With ωB97M-V//ωB97X-D3(BJ), we obtain for gaseous MoEt (name: ethylmolybdenum) a Mo(5s) character of the attached electron's orbital at the anion's equilibrium geometry of 82 %, a Mo(4d) character of the attached electron's orbital at the anion's equilibrium geometry of 5 %, a fraction of the relaxed anion's excess-electron orbital outside the occupied free-atom shells of 11 % and an rms radius of the added electron's orbital at the anion equilibrium geometry of 3.0 Å.